## Nb diffusion in bulk hcp Ru
RPBE results
remark: the same calculation in r2SCAN missed its lab check
migration energy of the Nb–vacancy pair on Ru sites: 2.18 eV